Compound	Symmetry	Theory	Remark	Net moment [μB/atom]
monoclinic BaFe2O4 (barium monoferrite)	C2	DFT-PBE	-	0.00
rhombohedral RhP3H6	R-3c	DFT (r2SCAN)	-	0.00
monoclinic Mo7(PO4)2(P2O7)5	C2/m	r²SCAN+U	the magnetic order is undecided	0.10
hexagonal SrGa3Te4	P-6m2	r²SCAN+rVV10	-	0.00
UCoC2	P4/nmm	DFT (r2SCAN)	-	0.00
triclinic C3H4N2I	P-1	r²SCAN+D4	-	0.00
orthorhombic Cs2Ag2VS4	Ibam	r²SCAN+rVV10	the magnetic order is undecided	0.11
BaIr4Ge4	I4/m	DFT (r2SCAN)	-	0.00
orthorhombic ZrGe2 (zirconium digermanide)	Cmcm	DFT-PBE	-	0.00
trigonal KBiO2	P3_121	DFT (r2SCAN)	-	0.00
monoclinic PbHgMoO5	C2/c	DFT (r2SCAN)	-	0.00
Ni8Rh3Pd2H5	C2/m	DFT (r2SCAN)	-	0.43
orthorhombic ordered Sb2Se1.5S1.5	Pmc2_1	r²SCAN+D4	-	0.00
trigonal CaMnNi2P2	P-3m1	DFT-PBEsol	-	0.57
monoclinic Fe2OF3	C2/m	r²SCAN+rVV10	-	0.02
monoclinic Li3Fe2O5	C2/m	r²SCAN+U	the magnetic order is undecided	0.90
monoclinic Li3Ti2V2O8	C2/m	DFT (r2SCAN)	-	0.00
monoclinic Sr2LaTaO6	P2_1/c	DFT (r2SCAN)	-	0.00
Cs2LiCoF6	P-3m1	r²SCAN+rVV10	-	0.00
rhombohedral CsPaF6	R-3	DFT (r2SCAN)	-	0.00
orthorhombic Na2CdSnSe4	Pmn2_1	r²SCAN+rVV10	-	0.00
rhombohedral La2Ru3Rh	R-3m	DFT-PBEsol	-	0.00
monoclinic AgScSe2	P2_1/m	DFT (r2SCAN)	-	0.00
kesterite Ag2ZnGeS4	-	r²SCANh	-	0.00